Ta₂RhPt (space group P4/mmm, tetragonal)
functional: r2SCAN
volume-specific absorption cross-section σ_abs/V of a small sphere in H₂O (400–700 nm): 12 μm²/μm³
volume-specific absorption cross-section σ_abs/V of a small sphere in H₂O (700–1350 nm): 5.7 μm²/μm³

KMn2InCl8 (space group C2/m)
functional: r²SCAN+U+rVV10
VB1–VB2 splitting in the spin channel of the VBM: 0.00 eV